Compound & System & Method & Remark & Result \\
\hline
the reaction CoCp2* → Co(Cp)* + (Cp)* on Co/Si-terminated CoSi(100) & - & RPBE//rev-vdW-DF2 & this method puts whole depositions too far uphill & reaction energy relative to isolated adsorbed species, without coadsorbate interactions -1.21 eV \\
added Mn atom in a-Al$_2$O$_3$ & average of the lowest-energy sites of the cells & DD-PBE0 on r²SCAN geometries & not checked against measurements; a learned potential made the glass & (3+/2+) level relative to the valence band maximum 1.90 eV \\
zinc blende gallium monophosphide & substitutional Tc on the Ga site, charge -1, spin 1/2, about C3v symmetry & PBEsol on HSE06 geometries & - & spin population summed over all Ga atoms 0.25 electrons; spin population summed over all P atoms 0.34 electrons; spin population summed over all Tc atoms 0.42 electrons \\
Ga$_2$O$_3$ in the amorphous state & Ga atom (bonded to 4 O; 3.86 Å from the defect) at an O vacancy holding one H (charge +1; as H on metal; the missing O was bonded to 3 Ga; nearest metals Ga at 1.9 Å, Ga at 2.2 Å, Ga at 2.2 Å, Ga at 3.2 Å and Ga at 3.4 Å) & r2SCAN & not checked against measurements; a learned potential made the glass; without the cell's charged background, about 0.2 eV higher per unit of positive charge; with the core hole its sign may differ & initial-state gallium 1s core-electron binding energy minus its mean value in the film without defects -0.12 eV; initial-state Ga 1s core-level binding energy shift relative to the same atom in the defect-free structure -0.27 eV \\
CH$_3$CH$_2$I(a) → C$_2$H$_5$(a) + I(a) on the Ir(111) surface with a preadsorbed chlorine density of 7.8 atoms/nm² & 1.03 nm² surface supercell & rev-vdW-DF2 & this method missed its lab check on clean surfaces' barriers; the layer rearranges into a higher form than its reference, and a lower one may exist; the barrier may be too high, as the path starts above the reactants' lowest state; the search may have missed a lower arrangement of the layer; a lower path, on which other bonds change too, may exist & transition-state energy relative to the separately adsorbed products 1.83 eV \\
(2×1)-reconstructed Ge(100) surface with each dimer atom capped by a single Br & etch step (*Ge)2(*GeBr)GeBr + H(g) → (*Ge)(*GeBr)GeHBr + *Ge• (H• breaking the Ge-Ge back bond), 1.28 nm² supercell & HSE06-D3(BJ)//r²SCAN+rVV10 with a ωB97M-V cluster correction & not checked against measurements & pre-reaction adsorption energy (negative = favorable) 0.01 eV; E(product) − E(separated reactants) -0.95 eV \\
adsorbed Al(CH$_3$)I$_2$ → adsorbed Al(CH$_3$)I + adsorbed I on θ-CuAl$_2$(101) with Al/Cu termination & - & harmonic transition-state theory on rev-vdW-DF2 & this method missed its lab check on barriers; the saddle has no imaginary mode on a rigid slab; the saddle is mainly another motion than the bond's breaking & log10 of the forward rate coefficient in s⁻¹ at 200 °C 12.2; log10 of the forward rate coefficient in s⁻¹ at 300 °C 12.2; log10 of the forward rate coefficient in s⁻¹ at 400 °C 12.2; log10 k$_b$ (s⁻¹ per site, unit coverages) at 300 °C 10.5; log10 γ at 300 °C, γ = reaction probability per gas-surface collision 0.0 \\
OH/H-terminated Si(100)-(2×1) (one of each per dimer, all OH on the same side of the dimer row) & O atom (in a molecule with no bond to the surface; bonded to C; accepting an H bond from O) of intact adsorbed CF3COOH, coverage 0.85 × 10¹⁴ cm⁻² & HSE06 ΔSCF on r²SCAN+rVV10 geometries & not checked against measurements; the surface is metastable, as it has a lower form; at best metastable, as a reacted form is lower; less sure, as electrons probably drifted into a level that the hole pulls down & O 1s core-electron binding energy shift (ΔCEBE) relative to O bound to C in an isolated CF$_3$COOH molecule -2.08 eV \\
cation-anion co-doped m-Hf$_{0.5}$Zr$_{0.5}$O$_2$ (P21/c), Y on 6.25% of cation sites, H on 3.12% of anion sites & fully relaxed Hf$_{15}$Zr$_{15}$Y$_2$O$_{62}$H$_2$ supercell, one special quasi-random structure & r²SCAN+rVV10 & - & lattice angle β 99.2 °; unit-cell volume per cation site 34.98 Å^3 \\
hydroxylated monoclinic ZrO$_2$(-111) surface (4.5 bridging OH/nm²) & surface Zr atom (bonded to 7 O, and to O of the adsorbate; 1.7 Å below the adsorbate-free surface's top heavy atom) beside intact adsorbed Si(nPr)(OMe)3, coverage 0.75 × 10¹⁴ cm⁻² & r²SCAN ΔSCF on r²SCAN+rVV10 geometries & its lab check passed, but had no case like this; a bond of the surface opens; less sure for a transition metal in a compound & Zr 3d5/2 CLS relative to the substrate component 0.32 eV; ΔBE_initial(Zr 3d5/2) vs. substrate peak 0.29 eV; screening component of the substrate-referenced zirconium 3d5/2 binding-energy shift 0.03 eV \\
Mn diffusion along the (10-12)[1-210] symmetric tilt grain boundary in hcp Ru & - & RPBE & the same calculation in r2SCAN missed its lab check & E$_{segr}$ vs the solute in its ground-state site in bulk Ru (<0 = bound) -0.41 eV \\
amorphous multicomponent oxide with In, Ga and Zn cations in a mole ratio of 1:1:4 & In atom (bonded to 5 O; to 6 O without the defect; 2.44 Å from the defect) at an O vacancy holding one H (charge +1; as H on metal; the missing O was bonded to 1 In and 3 Zn; nearest metals Zn at 1.8 Å, Zn at 1.8 Å, Zn at 2.0 Å, In at 2.4 Å and Ga at 3.6 Å) & r2SCAN & not checked against measurements; a learned potential made the glass; without the cell's charged background, about 0.2 eV higher per unit of positive charge; with the core hole its sign may differ & initial-state indium 1s core-electron binding energy minus its mean value in the film without defects -0.23 eV; initial-state In 1s core-level binding energy shift relative to the same atom in the defect-free structure 0.42 eV \\